First-principles data

Crystal & Space group & System & Functional & Remark & Result \\
\hline
Al(NH3)2I3 & C2/m, #12 & - & r²SCAN+rVV10 & - & magnitude of e²qQ/h at the N site 1.93 MHz; highest pure quadrupole resonance frequency of nitrogen 1.47 MHz \\
C19H16O2 & P-1, #2 & - & r²SCAN+rVV10 & - & electron DOS effective mass 7.0 m_0; Nc at room temperature 4.6e+20 cm⁻³; gap to the next-higher conduction band 0.04 eV; hole eff. mass 7.6 m_0; mdh* 6.9 m_0; VB effective density of states at room temperature 4.5e+20 cm⁻³ \\
Ca2YPd3 & Cmmm, #65 & - & r2SCAN & - & CIELAB lightness 83; CIELAB a* 1; b* 19; colour coordinate C* (CIELAB) 19 \\
RbIr(PO4)2 & R-3, #148 & 193Ir Mössbauer resonance & r2SCAN & - & δIS (Ir, rel. to Ir metal) -0.66 mm/s \\
Zr4AgZn5 & P4/mmm, #123 & - & r2SCAN & metallic, and in good metals electrons carry most of the heat & B/G ratio 2.68; vl 4.73 km s⁻¹; transverse wave speed cT 2.36 km s⁻¹; average sound velocity 2.65 km s⁻¹; θD 302 K; κ_min 0.77 W/m·K \\
Sr2RhZn4Ga3 & P-4m2, #115 & - & r2SCAN & - & real part of the dielectric function at 633 nm -6.0; imaginary part of the dielectric function at 633 nm 16 \\
Ag2MnSnSe4 & Pmn21, #31 & - & r²SCAN+rVV10 & - & volume per atom 26.5 Å³ per atom \\
La2NiSiN & P21/m, #11 & - & r2SCAN & - & reflectivity (450 nm) 37 %; reflectivity (550 nm) 38 %; reflectivity (633 nm) 36 %; reflectivity (650 nm) 37 % \\
Ni2PdPt9 & P4/mmm, #123 & - & r2SCAN & - & per-atom electron population of the occupied Ni(3d) states 8.6; Ni 3d-band center vs. EF (occupied states) -2.43 eV; per-atom electron population of the occupied Pd(4d) states 9.2; Pd 4d-band center vs. EF (occupied states) -2.85 eV; per-atom electron population of the occupied Pt(5d) states 8.9; Pt 5d-band center vs. EF (occupied states) -3.50 eV \\
AgCu2TaSe4 & P-42m & - & r²SCAN+rVV10 & - & avg. Bader charge (Ag) 0.25 e; avg. Bader charge (Cu) 0.34 e; avg. Bader charge (Ta) 1.69 e; avg. Bader charge (Se) -0.66 e \\
VCu4Zn5 & P4/mmm, #123 & - & r2SCAN & - & per-atom electron population of the occupied V(3d) states 4.2; V 3d-band center vs. EF (occupied states) -1.49 eV; per-atom electron population of the occupied Cu(3d) states 9.8; Cu 3d-band center vs. EF (occupied states) -3.36 eV; per-atom electron population of the occupied Zn(3d) states 10; Zn 3d-band center vs. EF (occupied states) -7.67 eV \\
AuRh2Se4 & Fd-3m, #227 & - & r2SCAN & - & intraband plasma frequency 2.19 eV; Fermi-surface rms average of vF 2.38 ×10⁵ m/s; ρλ 26.3 ×10⁻¹⁶ Ω m² \\